At the HSE06 ΔSCF on r2SCAN geometries level, a Zn atom (with a share of the trapped electrons; neighbours O at 1.85, 1.88 and 1.95 Å; nearest metal In at 2.89 Å; 3.29 Å from the defect) at an O vacancy (charge 0; the missing O was bonded to 2 Ga and 1 Zn; nearest metals In at 2.1 Å, Zn at 2.1 Å, Ga at 2.2 Å, Ga at 2.9 Å and In at 3.2 Å) in amorphous form of InGaZnO4 (remark: not checked against measurements; a learned potential made the glass) shows a ΔBE(Zn 2p) relative to the Zn mean in the defect-free film of 0.40 eV.